A15 V3Au, antimony on the gold site, Sb doping level: 25% by MS-B86bl => DOS within ~0.4 eV of EF 1.150 states/eV per atom
PdAl (space group P213, #198), germanium on the palladium site, substituted fraction x = 1/16 by N12 => DOS within ~0.4 eV of EF 0.216 states/eV per atom
L12 NbRh3 by WC => DOS within ~0.4 eV of EF 0.630 states/eV per atom
Y2Sc3 (space group I4/mmm, #139), tungsten on the scandium site (next to 8 Sc and 4 Y), substituted fraction x = 1/15 by r²SCAN => DOS within ~0.4 eV of EF 1.541 states/eV per atom
LaCuO3 (space group R-3c), Cl substituting for O, 1 in 24 by r²SCAN => DOS within ~0.4 eV of EF 0.264 states/eV per atom
V3W5 (space group Im-3m, #229), niobium on the vanadium site, substituted fraction x = 1/12 by PBEsol => DOS within ~0.4 eV of EF 0.613 states/eV per atom
TiNi6Ge (space group P4/mmm, #123), neutral germanium antisite on the titanium site, 32-atom supercell by MS-B86bl => DOS within ~0.4 eV of EF 0.650 states/eV per atom
V15Rh (space group Pm-3m, #221), titanium on the vanadium site (site 4 of 4), substituted fraction x = 1/30 by PBEsol => DOS within ~0.4 eV of EF 1.413 states/eV per atom
Sr2CuO3 (space group Immm, #71), carbon on the oxygen site (next to 1 Cu), substituted fraction x = 1/15 by r²SCAN => DOS within ~0.4 eV of EF 0.245 states/eV per atom
NbVFe2 (space group P4/mmm) by r²SCAN (remark: doubtful) => DOS within ~0.4 eV of EF 0.818 states/eV per atom, degree of spin polarisation around EF 16.75 %, largest local magnetic moment (spin contribution) 2.300 μ_B
Zr5Sn3 (space group P63/mcm), Sb substituting for Sn, 1 in 12 by LDA => DOS within ~0.4 eV of EF 0.684 states/eV per atom
Hf2TaS4Te2 (space group P3m1, #156), niobium on the tantalum site, substituted fraction x = 1/4 by r2SCAN+D3(BJ) => DOS within ~0.4 eV of EF 0.348 states/eV per atom